calcium copper oxide CaCu2O3 (Cmmm, orthorhombic) by MACE-MPA-0 (machine-learned potential) => bulk elastic modulus 102 GPa